rev-vdW-DF2 predicts that HCl adsorbed on (100)-oriented CoSi with Co/Si termination after predeposition of 16.2 Si atoms/nm² (1.17 nm² cell) (remark: the surface itself rearranges; the layer rearranges into a lower form than its reference; the layer is metastable) has a net Bader charge of the adsorbate of -0.11 e, an adsorption-induced work function shift Δφ of 0.50 eV and a harmonic ν_max of the adsorbate of 2237 1/cm.
r²SCAN+rVV10 gives COS adsorbed on bare Si(100), with buckled dimers (p(2×2)) (coverage 0.85 per nm², intact) (remark: partly dissociated, with a bond stretched by over 18%) a net Bader charge of the adsorbate of -1.32 e and a vacuum energy level shift on adsorption of 0.47 eV.
r²SCAN+rVV10 predicts that SiMe3Cl adsorbed on TiN(111), with a full layer of O in the places of the next N, and H on one O in three (coverage 1.08 per nm², intact) (remark: an idealized termination) has a net Bader charge of the adsorbate of 0.03 e and a ΔWF on adsorption of -0.29 eV.
rev-vdW-DF2 gives HCO adsorbed on Cl-precovered Mo(110) with 8.9 Cl atoms per nm² (1.12 nm² cell) a net Bader charge of the adsorbate of -1.10 e, an adsorption-induced work function shift Δφ of -0.02 eV and a harmonic ν_max of the adsorbate of 2932 1/cm.
r²SCAN+rVV10 predicts that thiophene adsorbed on Si0.5Ge0.5(100)-(2×1), with one H on each dimer atom (coverage 0.82 per nm², intact) (remark: one random arrangement of the alloy) has a net Bader charge of the adsorbate of 0.00 e and a vacuum energy level shift on adsorption of -0.15 eV.
rev-vdW-DF2 gives atomic C adsorbed on Co/Si-terminated CoSi2(110) a net Bader charge of the adsorbate of -1.98 e, a work-function difference between the surface with and without the adsorbate, one adsorbate per 1.21 nm² of 0.03 eV and a harmonic ν_max of the adsorbate of 806 1/cm.
r²SCAN+rVV10 predicts that SiPh(OMe)3 adsorbed on α-cristobalite SiO2(101) with 2.4 OSiMe3 and 2.4 OH per nm² (coverage 0.61 per nm², intact) (remark: one of several forms of this termination) has a net Bader charge of the adsorbate of 0.02 e and a vacuum energy level shift on adsorption of -0.38 eV.
rev-vdW-DF2 predicts that Ni(111) with adsorbed CH3C(CH2)NC has a net Bader charge of the adsorbate of -0.61 e, a work-function difference between the surface with and without the adsorbate, one adsorbate per 0.85 nm² of -0.67 eV and a harmonic ν_max of the adsorbate of 3040 1/cm.
rev-vdW-DF2 gives SiN(C(CH3)(NCH3))(CH3) on a (111)-oriented Rh surface a net Bader charge of the adsorbate of 0.99 e, a work-function difference between the surface with and without the adsorbate, one adsorbate per 1.01 nm² of -1.90 eV and a harmonic ν_max of the adsorbate of 3069 1/cm.
rev-vdW-DF2 predicts that Co(0001) with adsorbed CH3CHOH has a net Bader charge of the adsorbate of -0.28 e, a work-function difference between the surface with and without the adsorbate, one adsorbate per 0.85 nm² of -0.76 eV and a harmonic ν_max of the adsorbate of 3526 1/cm.
rev-vdW-DF2 predicts that adsorbed Al(N(CH3)2) fragment on the mixed Al–Ir-terminated (110) facet of IrAl has a net Bader charge of the adsorbate of 1.23 e, a work-function difference between the surface with and without the adsorbate, one adsorbate per 1.02 nm² of -0.53 eV and a harmonic ν_max of the adsorbate of 2986 1/cm.
r²SCAN+rVV10 predicts that HfCp2Cl2 adsorbed on Ru(0001), with a full layer of H in fcc hollows (coverage 0.99 per nm², intact) has a net Bader charge of the adsorbate of -0.02 e and a ΔWF on adsorption of 0.06 eV.
rev-vdW-DF2 gives CH3CHC on the Si/Ti-terminated C54 TiSi2(131) surface (a < b < c setting) a net Bader charge of the adsorbate of -1.58 e, a work-function difference between the surface with and without the adsorbate, one adsorbate per 1.11 nm² of -0.27 eV and a harmonic ν_max of the adsorbate of 2997 1/cm.
rev-vdW-DF2 predicts that CHCHCH on Si-terminated RhSi(011) (MnP prototype, axes b < a < c) has a net Bader charge of the adsorbate of -1.44 e, a work-function difference between the surface with and without the adsorbate, one adsorbate per 1.58 nm² of -0.12 eV and a harmonic ν_max of the adsorbate of 3067 1/cm.
r²SCAN+rVV10 predicts that Si2Cl6 adsorbed on bare rutile SnO2(110) (coverage 0.78 per nm², intact) (remark: at best metastable, as a reacted form is lower in r2SCAN+rVV10; some Bader basins are ill defined) has a net Bader charge of the adsorbate of 0.12 e.
r²SCAN+rVV10 gives Si(OEt)4 adsorbed on Ge(100)-(2×1), with one H on each dimer atom (coverage 0.78 per nm², intact) a net Bader charge of the adsorbate of -0.03 e and a vacuum energy level shift on adsorption of -0.15 eV.
rev-vdW-DF2 gives SiH2I adsorbed on Si-terminated PtSi(011) (axes b < a < c) precovered with 3.8 CH2CHCH2 per nm² (1.58 nm² cell) a net Bader charge of the adsorbate of -0.09 e, an adsorption-induced work function shift Δφ of 0.37 eV and a harmonic ν_max of the adsorbate of 2200 1/cm.
rev-vdW-DF2 gives SiIOH adsorbed on Si-terminated t-MoSi2(112) a net Bader charge of the adsorbate of -0.04 e, a work-function difference between the surface with and without the adsorbate, one adsorbate per 1.24 nm² of -0.07 eV and a harmonic ν_max of the adsorbate of 3693 1/cm.
rev-vdW-DF2 gives SiH4 coadsorbed with a pre-existing acetylacetonate adlayer (1.9 acac per nm²) on a Ni/Si-terminated NiSi(111) slab (1.54 nm² cell, acac: acetylacetonate) a net Bader charge of the adsorbate of -0.01 e, an adsorption-induced work function shift Δφ of 0.01 eV and a harmonic ν_max of the adsorbate of 2177 1/cm.
rev-vdW-DF2 predicts that AlBrI adsorbed on Al-terminated γ-TiAl(110) has a net Bader charge of the adsorbate of -0.78 e, a work-function difference between the surface with and without the adsorbate, one adsorbate per 1.37 nm² of 0.27 eV and a harmonic ν_max of the adsorbate of 328 1/cm.
r²SCAN+rVV10 gives atomic Cl adsorbed on Cu(100), with half a layer of Cl in fourfold hollows (c(2×2)) (coverage 0.99 per nm²) a net Bader charge of the adsorbate of -0.51 e, a ΔWF on adsorption of 0.38 eV and an adsorbate magnetic moment, Hirshfeld spin analysis, magnitude of 0.00 Bohr magnetons.
r²SCAN+rVV10 gives atomic Cl adsorbed on fluorinated anatase TiO2(001), with 4.7 terminal F per nm² (coverage 0.78 per nm²) (remark: distant slab atoms move, so it may depend on the cell's size; the real surface's reconstruction is left out) a net Bader charge of the adsorbate of -0.26 e, a vacuum energy level shift on adsorption of -0.11 eV and an adsorbate magnetic moment, Hirshfeld spin analysis, magnitude of 0.49 Bohr magnetons.
r²SCAN+rVV10 predicts that 1,2,4-triazole adsorbed on bare Cu2O(111) (coverage 0.81 per nm², intact) has a net Bader charge of the adsorbate of 0.08 e and a vacuum energy level shift on adsorption of -0.30 eV.
r²SCAN+rVV10 predicts that Sn(NMe2)4 adsorbed on chlorinated monoclinic HfO2(-111), with 2.3 terminal Cl and 6.9 bridging Cl per nm² (coverage 0.76 per nm², intact) has a net Bader charge of the adsorbate of 0.04 e and a vacuum energy level shift on adsorption of -0.28 eV.
r²SCAN+rVV10 gives AlCl3 adsorbed on bare zinc-blende ZnS(110) (coverage 0.82 per nm², intact) a net Bader charge of the adsorbate of 0.07 e and a vacuum energy level shift on adsorption of 0.41 eV.
r²SCAN+rVV10 predicts that benzene adsorbed on bare cubic TaN(100), distorted (coverage 0.65 per nm², intact) (remark: the thin slab distorts; the surface is metastable, as it has a lower form) has a net Bader charge of the adsorbate of -0.97 e and a ΔWF on adsorption of -0.07 eV.
rev-vdW-DF2 predicts that Ti(CH3)Cl adsorbed on Al-terminated Al3Ti(110) has a net Bader charge of the adsorbate of -0.47 e, a work-function difference between the surface with and without the adsorbate, one adsorbate per 1.4 nm² of -0.19 eV and a harmonic ν_max of the adsorbate of 3025 1/cm.
rev-vdW-DF2 gives cyclo[CCHCHCHCH] on Ru/Si-terminated CsCl-type RuSi(110) a net Bader charge of the adsorbate of -1.02 e, a work-function difference between the surface with and without the adsorbate, one adsorbate per 0.97 nm² of -0.33 eV and a harmonic ν_max of the adsorbate of 3126 1/cm.
r²SCAN+rVV10 predicts that Hf(NMe2)4 adsorbed on AlN(0001), with NH2 on three in four of the top Al atoms and NH3 on the rest (coverage 1.00 per nm², intact) (remark: the slab has an unscreened polarization field) has a net Bader charge of the adsorbate of 0.00 e and a vacuum energy level shift on adsorption of -0.01 eV.
r²SCAN+rVV10 predicts that EtOH adsorbed on bare β-Si3N4(0001) (coverage 0.67 per nm², intact) (remark: the surface is metastable, as it has a lower form; at best metastable, as a reacted form is lower in r2SCAN+rVV10) has a net Bader charge of the adsorbate of 0.04 e and a vacuum energy level shift on adsorption of -0.64 eV.
r²SCAN+rVV10 gives NMe3 adsorbed on bare Ir(111) (coverage 0.98 per nm², intact) a net Bader charge of the adsorbate of 0.19 e and a ΔWF on adsorption of -1.38 eV.
r²SCAN+rVV10 predicts that H2S/TaC(100), clean surface (coverage 0.78 per nm², intact) has a net Bader charge of the adsorbate of 0.03 e and a ΔWF on adsorption of -0.34 eV.